Simulation summary

## Nb2V3Si (P63/mmc)
r²SCAN results
volume: 15 Å³ per atom